{"compound": "Ru at the Rh(111)/TaN(0001) coincidence interface with N-terminated WC-type TaN", "system": "substitution at the most open Rh site, coverage one solute per 1.00 nm², 16 and 13 surface cells matched, relative rotation 13.9°, TaN strained 1.5% and 1.5%", "method": "r²SCAN", "remark": "not checked against measurements; an idealized interface, with no sites tried inside the TaN", "segregation energy ΔE_seg from a bulk Rh substitutional site (negative if bound) [eV]": -0.05}
{"compound": "Zr at the coincidence interface of Rh(111) with N-terminated TiN(111)", "system": "one solute atom per 1.00 nm², matched at 16:13 surface cells, rotated by 13.9°, TiN strained by -0.4% and -0.4%", "method": "RPBE", "remark": "not checked against measurements; an idealized interface, with no sites tried inside the TiN", "impurity segregation energy from substitutional solution in bulk rhodium, energetically most favourable site (negative if bound) [eV]": -1.54}
{"compound": "Cu-decorated coherent Rh(111)/Ru(0001) interface", "system": "solute coverage 1 atom per 0.75 nm², 1:1 coincidence cell, 0° rotation, Ru strained -0.6% and -0.6%", "method": "GGA-PBEsol", "remark": "not checked against measurements; an idealized interface, with no sites tried inside the Ru", "impurity segregation energy from substitutional solution in bulk rhodium, energetically most favourable site (negative if bound) [eV]": -0.07}
{"compound": "Ru at the Σ9 (114)[1-10] symmetric tilt grain boundary in fcc Rh", "system": "substituting for Rh 1.7 Å from the boundary plane, one solute atom per 1.23 nm²", "method": "r²SCAN", "remark": "this method missed its lab check", "segregation energy ΔE_seg from a bulk Rh substitutional site (negative if bound) [eV]": 0.01}